Simulation summary

Q: What does r²SCAN give for an O atom (bonded to 1 In, 1 Ga and 1 Zn; to 2 In and 1 Ga without the defect; 1.79 Å from the defect) at an O vacancy (charge +2; the missing O was bonded to 1 In, 1 Ga and 1 Zn; nearest metals Zn at 1.9 Å, In at 2.2 Å, Ga at 2.5 Å, Ga at 3.2 Å and Ga at 3.3 Å) in amorphous InGaZnO4 of low density (4.75 g/cm³) (remark: such values missed their lab check; a learned potential made the glass)?
A: The C_Q(¹⁷O) is 5.76 MHz and the quadrupolar asymmetry parameter η_Q is 0.26.